Computed values

Within transition-state theory on ωB97M-V//r2SCAN+rVV10, the reaction O-H* + SiH(NMe2)3 → O-SiH(NMe2)2* + HNMe2 (SiH(NMe2)3 = tris(dimethylamino)silane) on amorphous SiO2 with 4.1 OH per nm² (1.45 nm² cell, gas at 10 Pa) (remark: r2SCAN+rVV10 missed its lab check on sticking probabilities; one patch of a glass that a learned potential made; the slab has a lower form) is found to have a log10 of the net rate per site in s⁻¹ at 150 °C, for this reaction in the absence of competing ones of 2.8, a log10 of the net rate per site in s⁻¹ at 250 °C, for this reaction in the absence of competing ones of 1.7, a log10 of the net rate per site in s⁻¹ at 350 °C, for this reaction in the absence of competing ones of 0.8 and a log10 of the net rate per site in s⁻¹ at 450 °C, for this reaction in the absence of competing ones of 0.3.